Simulation summary

formula & system & theory & remark & C_Q (e²qQ/h) of ¹⁷O [MHz] \\
\hline
InGaZnO$_4$ in the amorphous state & O atom (bonded to 1 In, 1 Ga and 1 Zn at 1.86 to 2.11 Å), quenched, defect-free, sample ID 8 & HSE06 on r2SCAN geometries & such values missed their lab check; a learned potential made the glass & 4.55 \\